Relaxed structures from a DFT study of N on O's site near the interface of amorphous HfO2 on amorphous InGaZn4O7

They can include metastable forms and reference structures, such as a clean host or a free molecule. Learned potentials proposed many of the starting structures, and made any amorphous part.

A periodic cell (Ga11Hf40In11NO156Zn44, charge +1), relaxed in r2SCAN:
263
Lattice="11 0 0 0 11 0 0 0 26.5684" pbc="T T T"
O 4.368 8.476 0.164
O 10.947 7.071 0.508
O 2.926 6.355 0.68
O 9.724 9.46 0.821
In 1.528 2.44 0.967
O 6.788 8.867 0.956
Zn 7.416 7.014 1.109
Zn 0.201 10.686 1.106
Zn 5.869 1.761 1.431
O 6.208 5.509 1.371
O 1.169 4.397 1.53
Zn 2.865 8.264 1.51
O 1.932 9.902 1.477
In 7.998 10.468 1.537
O 5.166 10.916 1.532
Zn 4.452 5.964 1.992
O 10.9 1.487 2.064
O 7.849 1.411 2.181
Zn 10.184 7.876 2.151
Zn 3.349 10.978 2.251
O 2.677 1.788 2.565
Zn 5.577 9.065 2.622
O 5.47 3.146 2.695
O 8.933 4.077 2.69
Zn 6.964 4.305 2.726
Ga 9.326 2.31 2.763
O 8.459 7.216 2.772
O 4.25 7.738 2.897
Zn 1.478 5.132 3.245
O 3.461 5.365 3.613
O 0.135 6.491 3.634
O 7.084 9.952 3.571
Zn 0.992 1.809 3.778
In 3.77 3.181 3.804
O 10.284 9.159 3.879
In 9.069 5.684 4.126
O 4.047 10.49 4.053
Zn 5.822 0.223 4.411
O 9.959 1.842 4.519
O 1.739 3.491 4.469
Zn 8.254 8.704 4.489
O 7.13 4.843 4.647
Ga 3.609 6.979 4.65
O 2.206 8.325 4.564
Zn 10.165 10.909 4.731
Ga 0.416 7.938 4.754
O 1.294 0.256 5.114
O 5.042 2.007 5.083
Ga 2.759 9.985 5.199
Zn 6.389 3.321 5.48
O 8.3 7.181 5.659
O 5.074 7.348 5.704
Zn 1.067 4.67 5.935
O 10.074 4.943 5.866
Zn 9.575 3.051 6.11
Zn 6.549 6.112 6.1
O 8.908 10.337 6.096
O 2.419 6.077 6.237
O 6.038 10.802 6.394
O 0.114 7.914 6.562
Ga 1.193 1.33 6.658
O 7.79 2.385 6.731
Zn 5.384 8.946 6.741
Zn 4.697 1.245 6.809
Ga 7.72 0.468 6.941
O 0.476 2.979 6.928
O 5.351 4.47 6.865
O 3.309 9.448 6.907
In 9.475 6.564 7.327
O 2.862 1.095 7.408
Zn 10.239 9.541 7.386
Zn 3.726 5.279 7.488
Zn 2.001 7.658 7.547
O 0.069 0.309 7.702
O 7.627 5.513 7.955
O 6.357 8.321 8.346
In 6.584 3.638 8.412
O 5.237 2 8.521
Ga 2.664 10.443 8.48
Zn 0.639 3.874 8.724
O 10.694 5.563 8.73
O 9.412 8.369 8.749
O 7.713 0.254 8.752
O 3.483 6.896 8.83
O 1.428 9.095 8.818
O 2.605 4.139 8.87
Zn 3.316 2.352 9.208
Ga 0.224 0.921 9.444
Zn 4.636 8.35 9.443
Zn 5.745 0.53 9.643
In 6.733 6.448 9.596
O 4.191 10.241 9.601
O 2.029 0.773 9.83
O 10.656 2.595 9.806
In 7.717 9.33 9.792
O 5.331 4.891 10.009
In 10.949 8.938 10.332
Zn 8.264 1.357 10.414
O 7.359 3.121 10.399
In 3.272 5.512 10.436
O 10.094 10.871 10.385
Ga 10.277 5.916 10.461
O 6.044 7.987 10.848
O 8.423 6.122 10.869
O 4.061 2.097 11.04
O 0.544 7.098 11.075
O 6.91 10.973 11.097
Zn 5.561 3.359 11.352
O 8.933 8.853 11.495
In 3.301 10.986 11.527
Zn 8.403 4.271 11.631
O 10.401 4.554 11.721
Zn 10.749 2.632 11.765
O 1.561 9.786 11.914
O 2.262 4.599 12.056
O 3.696 6.883 12.09
Zn 2.058 7.953 12.19
Zn 9.373 10.63 12.232
O 9.062 1.608 12.282
Zn 2.719 2.679 12.378
Zn 8.28 7.381 12.546
Ga 5.152 7.948 12.549
O 4.681 9.73 12.572
Zn 6.34 10.783 12.932
O 1.003 1.825 12.95
Zn 0.538 5.461 13.067
O 5.122 4.015 13.152
O 6.518 7.032 13.415
O 3.689 0.93 13.453
O 8.158 4.116 13.555
Zn 3.468 5.14 13.578
Zn 1.013 10.864 13.674
O 6.514 1.619 13.763
Ga 8.243 2.284 13.846
O 1.361 7.125 13.788
O 9.525 6.668 13.884
O 10.172 9.979 13.86
Zn 6.461 5.091 13.961
Zn 10.718 8.137 14.322
O 7.117 9.592 14.268
O 2.928 3.212 14.381
O 10.905 4.283 14.632
Zn 4.04 10.253 14.597
Hf 4.775 2.229 14.652
O 4.472 8.217 14.738
O 2.145 9.714 14.873
Hf 1.106 2.699 14.966
O 9.28 1.538 15.17
Hf 8.695 10.341 15.339
Hf 9.26 5.27 15.35
O 3.089 5.757 15.398
Hf 2.537 7.714 15.443
Hf 6.459 7.849 15.519
O 0.954 0.856 15.56
O 7.237 5.903 15.599
O 4.721 0.698 16.014
O 5.083 3.766 16.023
O 8.427 8.362 16.093
O 8.162 3.772 16.223
O 0.601 7.956 16.166
O 7.481 0.478 16.512
O 10.204 10.027 16.588
O 1.804 3.297 16.788
Hf 1.264 10.306 16.845
O 5.358 6.592 16.999
O 5.829 9.119 17.003
Hf 3.36 4.599 17.052
O 9.776 6.054 17.147
Hf 8.687 2.064 17.201
O 2.842 8.812 17.21
Hf 6.551 4.726 17.342
Hf 10.03 8.08 17.442
Hf 5.804 0.08 17.649
O 10.237 3.522 17.992
O 1.888 0.72 18.074
O 2.932 6.23 18.205
Hf 4.423 7.948 18.18
O 10.116 1.058 18.282
O 7.204 2.889 18.317
Hf 0.86 2.323 18.539
O 4.848 4.291 18.483
O 0.225 9.473 18.649
O 7.631 5.831 18.749
O 8.658 8.705 18.871
O 7.492 0.331 18.973
O 4.728 9.88 18.993
O 5.021 1.487 19.185
O 2.293 3.814 19.181
Hf 9.516 5.052 19.151
O 0.369 6.97 19.345
Hf 9.36 10.632 19.554
O 5.564 7.339 19.784
Hf 1.886 5.739 19.957
Hf 4.146 3.232 20.057
Hf 7.599 7.593 20.154
Hf 7.214 1.982 20.28
O 8.665 3.599 20.322
Hf 1.075 8.816 20.316
O 0.56 2.041 20.548
O 2.826 7.624 20.488
O 2.368 10.376 20.555
Hf 4.321 10.993 20.56
O 10.952 4.721 20.68
O 9.055 6.473 20.781
O 8.985 1.138 20.859
O 10.887 10.4 21.046
O 5.841 3.316 21.117
O 3.291 1.717 21.227
O 3.501 4.981 21.21
O 8.354 9.5 21.266
O 6.171 0.475 21.384
Hf 4.66 7.367 21.635
Hf 9.93 2.825 21.696
Hf 1.529 0.774 21.843
O 4.704 9.414 21.851
O 6.673 7.9 22.043
O 10.987 8.151 22.054
O 1.386 6.096 22.187
Hf 10.319 6.056 22.261
Hf 6.684 9.908 22.507
O 5.776 5.772 22.643
O 7.941 2.511 22.688
Hf 9.872 9.948 22.818
N 7.291 5.499 22.903
O 10.757 1.097 22.996
O 1.225 3.339 22.962
O 1.807 9.803 23.03
Hf 6.306 3.701 23.07
O 9.767 4.38 23.125
Hf 2.642 4.659 23.087
O 3.554 7.214 23.343
Hf 1.544 7.809 23.463
O 8.188 10.833 23.563
O 4.266 3.671 23.712
O 8.806 8.229 23.746
O 2.276 1.146 23.848
O 5.784 1.603 24.003
Hf 7.065 7.116 24.157
O 10.969 6.781 24.386
O 6.053 9.02 24.408
Hf 0.509 2.336 24.638
Hf 7.752 1.474 24.651
O 10.844 9.628 24.651
O 2.333 5.671 24.829
Hf 4.038 2.026 24.945
Zn 9.114 4.123 24.986
Hf 1.945 10.44 24.994
O 7.276 3.604 25.097
O 9.562 2.051 25.166
O 5.583 6.16 25.319
O 2.195 8.428 25.286
Hf 3.822 7.034 25.477
O 3.852 0.011 25.567
Hf 9.882 8.062 25.567
O 2.283 3.001 25.697
O 10.922 4.121 25.653
O 8.233 6.88 25.86
O 0.891 0.794 26.126
O 7.163 0.298 26.22
Hf 5.542 9.981 26.181
Zn 5.97 4.429 26.306
Hf 1.056 5.54 26.448
O 4.99 2.733 26.526

A periodic cell (Ga11Hf40In11NO156Zn44, net moment 1 μB), relaxed in r2SCAN:
263
Lattice="11 0 0 0 11 0 0 0 26.5684" pbc="T T T"
O 4.435 8.559 0.123
In 2.402 2.67 0.588
O 2.96 6.416 0.616
O 10.925 7.091 0.619
O 6.784 8.998 0.946
O 9.7 9.525 0.915
Zn 7.318 7.105 1.134
Zn 0.156 10.867 1.072
O 1.884 9.947 1.211
O 1.407 4.359 1.307
O 6.149 5.521 1.307
Zn 5.783 1.731 1.433
Zn 2.864 8.326 1.39
O 5.094 10.919 1.537
In 7.984 10.553 1.646
Zn 4.409 5.991 1.992
Zn 10.108 7.947 2.217
Zn 3.261 10.963 2.172
O 10.531 1.161 2.357
O 7.575 1.416 2.502
O 2.612 1.805 2.456
O 5.276 3.267 2.48
Zn 5.531 9.098 2.537
O 8.841 4.049 2.711
Zn 6.867 4.312 2.701
O 8.395 7.206 2.783
O 4.183 7.784 2.853
Ga 9.132 2.273 2.971
Zn 1.424 5.103 3.073
Zn 0.915 1.855 3.548
O 3.4 5.393 3.596
O 7.019 9.903 3.604
O 0.116 6.431 3.657
In 3.697 3.198 3.781
O 10.242 9.123 3.93
O 3.957 10.588 4.015
In 8.999 5.684 4.123
Zn 5.787 0.255 4.334
O 1.638 3.497 4.358
O 2.16 8.363 4.545
O 7.026 4.879 4.608
Ga 3.555 7.017 4.616
Zn 8.213 8.746 4.573
Zn 10.159 10.963 4.644
O 9.82 1.911 4.698
Ga 0.392 7.899 4.762
O 1.243 0.316 5.044
O 5.023 2.083 5.018
Ga 2.698 10.04 5.172
Zn 6.364 3.369 5.527
O 8.239 7.185 5.687
O 5.017 7.389 5.677
Zn 1.012 4.706 5.842
O 10.014 4.987 5.882
Zn 6.49 6.155 6.091
O 8.877 10.368 6.057
Zn 9.532 3.114 6.211
O 2.374 6.098 6.216
O 5.998 10.86 6.349
Ga 1.146 1.384 6.582
O 0.088 7.928 6.572
Zn 5.346 8.992 6.711
Zn 4.659 1.297 6.754
O 7.72 2.439 6.794
Ga 7.689 0.5 6.911
O 0.492 3.05 6.924
O 5.326 4.526 6.891
O 3.274 9.485 6.875
O 2.822 1.128 7.34
In 9.447 6.591 7.338
Zn 10.208 9.587 7.344
Zn 3.678 5.318 7.482
Zn 1.976 7.691 7.54
O 0.048 0.359 7.666
O 7.619 5.524 7.985
O 6.329 8.355 8.318
In 6.552 3.663 8.44
Ga 2.654 10.493 8.446
O 5.191 2.025 8.495
O 7.688 0.274 8.728
Zn 0.652 3.922 8.715
O 10.692 5.605 8.735
O 9.392 8.42 8.735
O 3.462 6.927 8.825
O 1.417 9.146 8.802
O 2.611 4.181 8.897
Zn 3.304 2.383 9.21
Ga 0.227 0.964 9.408
Zn 4.626 8.378 9.428
Zn 5.742 0.554 9.604
In 6.737 6.478 9.605
O 4.18 10.273 9.58
O 2.036 0.82 9.799
O 10.667 2.635 9.799
In 7.698 9.362 9.787
O 5.341 4.919 10.044
In 10.936 8.977 10.303
Zn 8.265 1.368 10.423
O 7.355 3.133 10.417
O 10.1 10.921 10.372
In 3.289 5.551 10.457
Ga 10.288 5.947 10.47
O 6.06 8.031 10.832
O 8.434 6.148 10.881
O 4.066 2.128 11.05
O 6.896 0.011 11.084
O 0.538 7.151 11.074
Zn 5.569 3.383 11.393
In 3.331 0.02 11.53
O 8.941 8.897 11.489
Zn 8.421 4.289 11.629
O 10.425 4.578 11.718
Zn 10.766 2.647 11.761
O 1.586 9.839 11.918
O 3.71 6.96 12.05
O 2.301 4.643 12.098
Zn 2.062 7.999 12.179
Zn 9.424 10.655 12.244
O 9.077 1.624 12.293
Zn 2.736 2.705 12.392
Zn 8.32 7.414 12.551
Ga 5.176 7.98 12.551
O 4.718 9.766 12.575
Zn 6.375 10.816 12.941
O 1.023 1.85 12.952
Zn 0.57 5.475 13.068
O 5.148 4.051 13.194
O 6.553 7.063 13.405
O 3.732 0.951 13.478
O 8.184 4.133 13.552
Zn 3.473 5.125 13.67
Zn 1.052 10.891 13.693
O 6.535 1.646 13.788
O 1.403 7.141 13.78
Ga 8.267 2.304 13.867
O 9.55 6.684 13.896
O 10.214 9.989 13.871
Zn 6.497 5.125 13.982
Zn 10.753 8.142 14.341
O 7.177 9.622 14.275
O 2.956 3.221 14.377
O 10.93 4.293 14.615
Zn 4.082 10.28 14.606
Hf 4.804 2.259 14.701
O 4.521 8.232 14.731
O 2.189 9.743 14.891
Hf 1.134 2.72 14.984
O 9.31 1.547 15.178
Hf 9.284 5.262 15.351
Hf 2.58 7.73 15.434
Hf 8.752 10.368 15.368
O 3.108 5.776 15.489
Hf 6.519 7.881 15.516
O 0.981 0.876 15.576
O 7.28 5.936 15.608
O 4.772 0.715 16.046
O 5.099 3.779 16.093
O 8.469 8.391 16.129
O 8.151 3.773 16.21
O 0.644 7.956 16.167
O 7.537 0.48 16.557
O 10.261 10.034 16.615
O 1.845 3.348 16.773
Hf 1.321 10.31 16.867
O 5.413 6.594 17.022
O 5.889 9.137 17.004
O 9.819 6.061 17.128
Hf 8.734 2.095 17.238
Hf 3.42 4.637 17.19
O 2.907 8.783 17.208
Hf 6.62 4.751 17.406
Hf 10.085 8.084 17.462
Hf 5.862 0.107 17.684
O 10.245 3.521 17.895
O 1.95 0.746 18.053
Hf 4.509 7.957 18.177
O 10.161 1.062 18.31
O 7.283 2.924 18.377
O 3.014 6.259 18.391
Hf 0.919 2.358 18.502
O 4.954 4.327 18.566
O 0.339 9.414 18.648
O 7.728 5.882 18.797
O 7.549 0.365 19.039
O 8.763 8.692 18.962
O 4.76 9.891 18.981
O 2.47 3.769 19.101
Hf 9.675 5.103 19.146
O 5.082 1.492 19.213
O 0.299 6.853 19.371
Hf 9.397 10.654 19.614
O 5.625 7.417 19.841
Hf 4.219 3.202 20.118
Hf 1.872 5.614 20.092
Hf 7.687 7.585 20.244
O 0.213 4.379 20.31
Hf 7.3 2.042 20.376
O 8.782 3.649 20.362
Hf 1.075 8.733 20.37
O 0.724 1.828 20.458
O 2.443 10.252 20.637
Hf 4.392 10.97 20.582
O 2.709 7.503 20.823
O 9.082 1.19 20.913
O 9.067 6.38 20.982
O 5.949 3.463 21.092
O 10.928 10.326 21.073
O 3.371 1.639 21.264
O 3.387 4.799 21.323
O 6.224 0.513 21.417
O 8.408 9.558 21.352
Hf 10.239 2.823 21.493
Hf 4.714 7.377 21.699
Hf 1.601 0.662 21.894
O 4.799 9.432 21.879
O 6.787 7.927 22.145
O 0.031 8.046 22.102
O 1.224 5.839 22.369
Hf 6.695 9.991 22.641
O 7.709 2.482 22.745
O 5.72 5.881 22.655
O 1.219 3.021 22.752
Hf 10.011 6.25 22.764
Hf 9.977 9.899 22.89
Hf 6.386 4.012 23.04
O 10.044 4.226 22.964
O 10.793 0.991 23.05
O 1.603 9.721 23.143
Hf 2.571 4.379 23.205
O 4.411 3.394 23.43
O 3.688 7.497 23.435
Hf 1.661 7.657 23.436
N 8.187 5.286 23.743
O 8.993 8.03 23.7
O 8.297 10.758 23.702
O 2.421 0.951 23.831
Hf 7.074 7.054 24.123
O 5.739 0.533 24.188
O 6.159 8.873 24.509
Hf 7.693 1.486 24.605
Hf 0.446 2.311 24.604
O 0.05 6.815 24.606
Hf 4.15 1.775 24.661
O 2.443 5.761 24.736
Zn 9.204 4.187 24.92
O 10.728 9.776 24.888
O 6.571 3.198 25.006
O 2.374 3.132 25.09
Hf 1.866 10.366 25.134
O 9.44 2.235 25.172
O 5.603 6.036 25.264
O 2.133 8.363 25.334
O 0.048 4.173 25.537
Hf 3.943 7.121 25.458
Hf 9.869 8.143 25.737
O 3.725 10.98 25.741
O 8.149 7.146 25.943
Hf 5.589 10.132 26.089
O 1.005 1.054 26.174
Zn 5.734 4.33 26.344
Hf 1.09 5.687 26.332
O 7.165 0.519 26.415
O 4.489 2.604 26.532

A periodic cell (Ga11Hf40In11NO156Zn44, charge +1), relaxed in r2SCAN:
263
Lattice="11 0 0 0 11 0 0 0 26.5684" pbc="T T T"
O 4.402 8.604 0.145
O 10.944 7.104 0.559
O 2.95 6.471 0.673
In 1.421 2.531 0.866
O 6.765 8.957 0.945
O 9.718 9.48 0.886
Zn 7.35 7.11 1.142
Zn 0.138 10.784 1.064
O 6.175 5.562 1.332
O 1.892 9.985 1.335
Zn 5.922 1.791 1.446
O 1.273 4.489 1.497
Zn 2.867 8.367 1.465
O 5.176 10.987 1.513
In 7.998 10.486 1.624
O 10.834 1.562 2.033
Zn 4.421 6.015 1.993
Zn 3.321 0.072 2.124
Zn 10.167 7.909 2.193
O 7.788 1.433 2.316
O 2.604 1.857 2.474
O 5.357 3.263 2.528
Zn 5.526 9.141 2.54
O 8.878 4.122 2.692
Zn 6.903 4.362 2.716
Ga 9.281 2.361 2.794
O 8.421 7.262 2.798
O 4.221 7.804 2.885
Zn 1.463 5.189 3.239
O 3.447 5.42 3.624
O 7.039 9.957 3.594
Zn 0.973 1.849 3.726
In 3.722 3.215 3.736
O 0.105 6.523 3.655
O 10.258 9.191 3.911
O 3.984 10.584 3.979
In 9.031 5.716 4.135
Zn 5.78 0.25 4.38
O 1.711 3.531 4.447
O 9.954 1.885 4.526
Zn 8.215 8.718 4.498
O 7.071 4.893 4.626
Ga 3.601 7.043 4.63
O 2.183 8.369 4.562
Zn 10.148 10.949 4.738
Ga 0.398 7.97 4.773
O 5.032 2.075 5.016
O 1.273 0.309 5.09
Ga 2.742 10.043 5.16
Zn 6.367 3.374 5.495
O 8.271 7.204 5.682
O 5.049 7.397 5.711
Zn 1.048 4.703 5.924
O 10.048 4.973 5.867
Zn 9.564 3.081 6.118
Zn 6.52 6.158 6.106
O 8.886 10.385 6.102
O 2.388 6.114 6.253
O 6.006 10.862 6.374
Ga 1.185 1.37 6.64
O 0.091 7.947 6.578
O 7.77 2.43 6.73
Zn 5.366 8.999 6.744
Zn 4.678 1.323 6.762
Ga 7.689 0.512 6.933
O 0.464 3.015 6.93
O 5.346 4.515 6.881
O 3.301 9.512 6.874
In 9.465 6.588 7.336
O 2.856 1.15 7.392
Zn 10.206 9.58 7.378
Zn 3.709 5.316 7.483
Zn 1.989 7.681 7.551
O 0.086 0.328 7.697
O 7.626 5.539 7.973
O 6.352 8.359 8.345
In 6.582 3.671 8.424
O 5.235 2.033 8.498
Ga 2.671 10.48 8.459
O 7.705 0.286 8.745
Zn 0.646 3.902 8.725
O 10.692 5.587 8.735
O 3.489 6.919 8.84
O 9.406 8.403 8.754
O 1.456 9.117 8.824
O 2.609 4.168 8.879
Zn 3.32 2.378 9.204
Ga 0.238 0.945 9.437
Zn 4.638 8.376 9.444
Zn 5.752 0.56 9.619
In 6.739 6.477 9.608
O 4.201 10.27 9.586
O 2.043 0.796 9.822
O 10.677 2.617 9.817
In 7.715 9.362 9.797
O 5.346 4.912 10.025
In 10.956 8.96 10.313
Zn 8.274 1.373 10.421
O 7.372 3.138 10.407
In 3.289 5.529 10.444
O 10.107 10.894 10.38
Ga 10.287 5.935 10.47
O 8.434 6.139 10.88
O 6.053 8.015 10.854
O 4.075 2.116 11.034
O 6.909 0.002 11.091
O 0.552 7.126 11.071
Zn 5.576 3.372 11.358
In 3.329 0.004 11.519
O 8.942 8.883 11.502
Zn 8.418 4.287 11.638
O 10.419 4.571 11.729
Zn 10.775 2.647 11.775
O 1.586 9.814 11.921
O 2.288 4.609 12.074
O 3.712 6.903 12.096
Zn 2.071 7.975 12.17
Zn 9.417 10.645 12.24
O 9.087 1.618 12.286
Zn 2.747 2.685 12.398
Zn 8.297 7.402 12.546
Ga 5.168 7.964 12.565
O 4.705 9.754 12.584
Zn 6.378 10.79 12.935
O 1.019 1.846 12.982
Zn 0.575 5.462 13.066
O 5.145 4.024 13.16
O 6.541 7.037 13.417
O 3.708 0.962 13.452
O 8.184 4.122 13.566
Zn 3.493 5.147 13.597
Zn 1.047 10.89 13.687
O 6.542 1.624 13.777
O 1.387 7.138 13.774
Ga 8.27 2.288 13.851
O 9.544 6.685 13.883
O 10.21 9.995 13.875
Zn 6.481 5.095 13.978
Zn 10.744 8.144 14.311
O 7.154 9.595 14.28
O 2.958 3.232 14.404
O 10.942 4.293 14.643
Zn 4.076 10.28 14.592
Hf 4.809 2.247 14.669
O 4.512 8.227 14.726
O 2.18 9.752 14.886
Hf 1.145 2.717 14.993
O 9.309 1.538 15.174
Hf 9.285 5.277 15.339
O 3.114 5.78 15.423
Hf 2.573 7.737 15.412
Hf 8.734 10.343 15.357
Hf 6.497 7.852 15.519
O 0.974 0.885 15.619
O 7.262 5.906 15.613
O 4.762 0.697 16.014
O 5.12 3.782 16.026
O 8.459 8.361 16.11
O 8.211 3.777 16.239
O 0.634 7.972 16.151
O 7.529 0.474 16.539
O 10.231 10.027 16.625
O 1.849 3.328 16.83
Hf 1.297 10.288 16.861
O 5.368 6.559 17.02
O 5.865 9.1 17.011
Hf 3.405 4.648 17.09
O 9.818 6.039 17.132
Hf 8.74 2.07 17.204
O 2.888 8.77 17.197
Hf 6.603 4.717 17.37
Hf 10.071 8.05 17.439
Hf 5.839 0.064 17.654
O 1.939 0.69 18.101
O 10.259 3.524 18.074
Hf 4.458 7.922 18.19
O 10.149 1.042 18.307
O 7.239 2.841 18.313
O 2.971 6.211 18.324
Hf 0.912 2.303 18.526
O 4.882 4.253 18.493
O 0.308 9.389 18.647
O 7.687 5.801 18.755
O 8.746 8.655 18.924
O 7.492 0.253 19.003
O 4.722 9.872 18.973
O 5.086 1.478 19.21
Hf 9.565 5.096 19.191
O 2.302 3.777 19.272
O 0.298 6.829 19.37
Hf 9.369 10.594 19.561
O 5.633 7.412 19.831
Hf 4.182 3.216 20.079
Hf 1.864 5.664 20.089
Hf 7.202 1.957 20.273
Hf 7.651 7.681 20.291
O 8.638 3.608 20.376
Hf 1.065 8.751 20.36
O 0.611 1.979 20.538
O 2.77 7.571 20.612
O 2.389 10.292 20.582
Hf 4.348 10.957 20.561
O 8.974 1.103 20.849
O 10.923 4.655 20.775
O 8.967 6.402 20.958
O 5.909 3.386 21.087
O 10.88 10.326 21.063
O 3.325 1.655 21.2
O 3.611 5.007 21.199
O 8.351 9.508 21.301
O 6.164 0.502 21.425
Hf 9.989 2.712 21.576
Hf 4.693 7.372 21.663
Hf 1.577 0.696 21.852
O 4.707 9.43 21.905
O 10.967 7.981 22.075
O 6.71 7.974 22.165
O 1.436 5.941 22.31
Hf 10.25 5.917 22.446
O 5.795 5.869 22.628
O 7.885 2.5 22.717
Hf 6.607 10.021 22.699
Hf 6.547 4.024 22.927
Hf 9.901 9.847 22.858
O 10.837 1.146 22.97
O 1.735 3.272 22.986
O 1.639 9.729 23.047
Hf 2.979 4.703 23.149
O 10.366 3.931 23.248
N 8.293 5.374 23.381
O 3.587 7.226 23.368
Hf 1.561 7.712 23.468
O 4.628 3.479 23.634
O 8.295 10.857 23.588
O 2.352 1.002 23.813
O 8.848 8.234 23.781
Hf 7.106 7.071 24.126
O 5.755 0.596 24.226
Hf 0.592 2.444 24.51
O 10.991 6.721 24.489
O 6.066 8.883 24.508
Hf 7.731 1.442 24.674
Zn 9.107 4.037 24.731
O 10.78 9.664 24.762
Hf 4.077 1.877 24.85
O 2.476 5.646 24.884
O 7.228 3.599 25.011
O 9.527 2.148 25.113
Hf 1.851 10.421 25.059
O 5.601 6.099 25.261
O 2.171 8.397 25.285
Hf 3.908 7.141 25.498
O 2.462 2.873 25.646
O 0.037 4.063 25.747
Hf 9.86 8.084 25.653
O 3.696 0.024 25.756
O 8.17 7.011 25.924
O 0.789 0.89 26.051
Hf 5.575 10.156 26.084
O 7.327 0.329 26.324
O 5.262 2.591 26.32
Zn 5.935 4.431 26.299
Hf 1.091 5.634 26.414
